DFT results

Formula, Space group, Case, Functional, Remark, Result
ScMnFe₄, F4̄3m, "Mo_Fe center, x_Mo = 3.12%", r²SCAN+rVV10, doubtful, "near-Fermi-level density of states (DOS, window half-width ≈ 0.4 eV) 1.019 states/eV per atom; spin polarisation in the vicinity of the Fermi level -52.64 %; total spin magnetic moment of the cell 96.51 Bohr magnetons; highest spin magnetic moment among all atomic sites 3.812 Bohr magnetons"
CdZn₇Se₂Te₆, Pmm2, "neutral Cuᵢ center, vs. pure elements, 32 atoms/cell", r²SCAN+SOC, doubtful: it includes the strain energy of another functional's geometry, formation enthalpy 2.4 eV
CoPt4Ni3Si4, Pm, "neutral H interstitial, 24-atom cell, from the pure elements", r²SCAN+SOC, doubtful: it includes the strain energy of another functional's geometry, formation enthalpy 1.0 eV
Li₂MnI₅, Cm, "neutral V_Li center, calculated in a cell of 32 atoms", r²SCAN+rVV10, "doubtful: the moment doesn't fit the electron count, so bands are partly filled on this k-mesh", total spin magnetic moment of the cell 15.25 Bohr magnetons; highest spin magnetic moment among all atomic sites 4.083 Bohr magnetons
Cd2Hg2ZnS5, I-4m2, "(100) surface, 8.1 Å film", LDA, -, electron affinity (EA) 4.4 eV
Mg₃RhPt₂In₃, P31m, -, rev-vdW-DF2, -, "near-Fermi-level density of states (DOS, window half-width ≈ 0.4 eV) 0.433 states/eV per atom"
CsBiNb2O7, Pmc21, "neutral O interstitial, 44-atom cell, from the pure elements", MACE-MPA-0 (machine-learned potential), -, formation enthalpy 0.6 eV
TiNbGe2Si2, C2, "(100) surface, 4.3 Å film", PBEsol, -, electron work function 4.4 eV
Ti4AuGaC2, P-6m2, -, r²SCAN-L, -, "near-Fermi-level density of states (DOS, window half-width ≈ 0.4 eV) 0.576 states/eV per atom"
AuAlS₂(101̄0), R3̄m, 10.2 Å thick film, optB88-vdW, doubtful: it includes the strain energy of another functional's geometry, surface energy γ 1.2 J/m^2
TiAg₄(100), I4/m, 9.6 Å thick film, r²SCAN, -, average nearest-neighbor distance ⟨d_NN⟩ 2.818 Å; film thickness measured between the outermost atomic centers 8.970 Å; smallest interatomic separation 2.795 Å
paramontroseite VO2, Pnma, "(100) surface, 18.5 Å film", PBEsol, -, "near-Fermi-level density of states (DOS, window half-width ≈ 0.2 eV) 0.408 states/eV per atom; spin polarisation in the vicinity of the Fermi level 96.37 %; highest spin magnetic moment among all atomic sites 0.918 Bohr magnetons"
TiAu₂Zn₂, Cmcm, -, PBEsol, -, "near-Fermi-level density of states (DOS, window half-width ≈ 0.4 eV) 0.444 states/eV per atom"
ZrSb, Cmcm, "neutral V_Zr center (10-fold site), calculated in a cell of 36 atoms", HSE06, -, "near-Fermi-level density of states (DOS, window half-width ≈ 0.4 eV) 0.472 states/eV per atom"
MgTaRh₂, P4/mmm, -, MACE-MPA-0 (machine-learned potential), -, "C44 68.31 GPa; VRH Poisson's ratio 0.317; speed of sound (longitudinal, polycrystalline) 4.373 km s⁻¹; polycrystalline shear wave velocity 2.264 km s⁻¹; Debye temperature (elastic) 299.7 K"
LuFe₂Si₂, I4/mmm, -, PBEsol, -, "near-Fermi-level density of states (DOS, window half-width ≈ 0.4 eV) 0.958 states/eV per atom"